DFT results

r²SCAN+rVV10 gives ZnEt2 adsorbed on bare zinc-blende ZnS(110) (coverage 0.82 per nm², intact) a nearest adsorbate Zn–surface Zn bond distance of 2.78 Å and a largest change in d(Zn–C) from the free to the adsorbed molecule of 0.062 Å.